Calculated properties

rhombohedral MnFe2Al (R-3m, no. 166), neutral missing Al atom (VAl), 32-atom cell, from the pure elements / SevenNet-0 (machine-learned potential) / defect formation energy: 2.29 eV